1. Sr<sub>2</sub>AuGaO<sub>4</sub> [P4/mmm, tetragonal], at the lattice parameters of Ca<sub>2</sub>AuGaO<sub>4</sub>: PBE+D4 density of states within about 0.2 eV of the Fermi level 0.145 states/eV per atom